C_i near the SiO2/4H-SiC(11-20) interface (0.9 Å into the 4H-SiC from interface 1, bonded to 1 C + 2 Si at charge +2, bonded to 1 C + 3 Si at charge -2) was studied in HSE06 (remark: one site in one model; one charge is only metastable; a lower state of another sort isn't counted; not converged with the cell's size; this method missed its lab check; includes rebonding), where its vertical (-2 → -1) level relative to the valence band maximum of 4H-SiC equals 2.54 eV, its structural relaxation energy after vertical charging, q = -2 to q = -1 equals 0.87 eV and its mass-weighted displacement ΔQ between charge states -1 and -2 equals 3.9 amu^½ Å. Within HSE06, a missing O atom near the interface of Al2O3 with 4H-SiC(0001) (5.3 Å into the amorphous Al2O3 from interface 2, the C face, (000-1), of 4H-SiC against Al2O3, at a site bonded to 3 Al) (remark: one site in one model; a metastable level; not converged with the cell's size; this method missed its lab check; includes rebonding) is found to have a vertical (+1 → 0) level relative to the valence band maximum of 4H-SiC of 3.15 eV, a structural relaxation energy after vertical charging, q = +1 to q = 0 of 1.42 eV, a vertical (0 → +1) level relative to the valence band maximum of 4H-SiC of 0.10 eV, a structural relaxation energy after vertical charging, q = 0 to q = +1 of 1.63 eV and a mass-weighted displacement ΔQ between charge states +1 and 0 of 4.2 amu^½ Å.